According to LDA, an As_O center in CaO (1 out of 16) has a total spin moment m_s of the cell of 0.999 μB and a largest local spin magnetic moment μ_spin of 0.314 μB. At the r2SCAN level, Cr substituting for W in WMoS2Se2 (Pmn21) (1 in 4) (remark: doubtful: it includes the strain energy of another functional's geometry) shows a substitution energy E_sub of 0.83 eV.